First-principles data

PBE predicts that a neutral Ca vacancy defect (Vac(Ca)) in CaCuF₄ (I4/mcm) (supercell size: 24 atoms) has a mean outward shift of the defect site's first shell of neighbours of 0.246 Å and a largest shift of a host atom of 0.322 Å.